First-principles data

With r2SCAN meta-GGA, we obtain for an In atom (neighbours O at 2.10, 2.13, 2.14 and 2.19 Å; H at 1.83 Å; nearest metal Zn at 2.99 Å; 1.83 Å from the defect) at an O vacancy holding two H (charge +2; as one H on metal and a hydroxyl; the missing O was bonded to 2 In and 2 Zn; nearest metals In at 1.9 Å, In at 2.1 Å, Zn at 2.4 Å, Zn at 3.1 Å and Ga at 3.6 Å) in a-InGaZnO4 (low density, 5.53 g/cc) (remark: not checked against measurements; a learned potential made the glass; without the cell's charged background, about 0.2 eV higher per unit of positive charge; with the core hole its sign may differ) a ΔEB(In 1s, initial state) with respect to the pristine-film In average of 0.93 eV and a defect-induced initial-state shift in the In 1s binding energy of the same atom of 0.91 eV.